Calculated properties

Task: estimate the LDA result for silicon-doped rocksalt Zn₀.₆₇Mg₀.₃₃O, dopant site fraction 4.17%, compensating cation-vacancy site fraction 4.17% (fully relaxed, single Zn₂₈Mg₁₆Si₂O₄₈ SQS) (remark: the same calculation in r2SCAN+rVV10 missed its lab check).
Answer: energy relative to the wurtzite phase -2.0 meV per formula unit

Q: What does LDA give for rock salt Al0.75Sc0.25N with Mg on 4.17% of the cation sites and Hf on 4.17% of the cation sites (stress-free, one quasi-random Al32Sc12Hf2Mg2N48 cell) (remark: the same calculation in r2SCAN+rVV10 missed its lab check)?
A: The energy relative to the wurtzite phase is 21.7 meV per formula unit.